| Compound | Case | Theory | Remark | Net spin moment (charge state -2) [μB] | Shortest distance across the vacancy, Si-Si (charge state -2) [Å] |
|---|---|---|---|---|---|
| oxygen vacancy close to the interface between nitrided SiO2 and Si(001) | 0.9 Å into Si from interface 1, 2-fold Si-coordinated site | HSE06 hybrid DFT | one site in one model | 0.00 | 4.19 |